Calculated properties

Within LDA+SOC, tetragonal intermetallic Ti2WAl (P4/mmm, #123) is found to have a mean density of states in a window of roughly ±0.2 eV centred on EF of 0.648 states/eV per atom and an average electron speed at the Fermi level of 3.614 10⁵ m/s.